Simulation summary

According to LDA, orthorhombic InAgSeS [I212121] (remark: doubtful: it includes the strain energy of another functional's geometry) has an energy of mixing from AgInSe2 and AgInS2 in the I-42d structure of 3.161 meV/atom.